compound; symmetry; case; functional; remark; formation energy [eV]
trigonal Ba₃Zr₂TaO₉; P-3m1; neutral zirconium-on-barium antisite defect (Zr_{Ba}) (site 2 of 2), pure-element reservoirs, 30-atom supercell; revTPSS; doubtful: it includes the strain energy of another functional's geometry; 3.8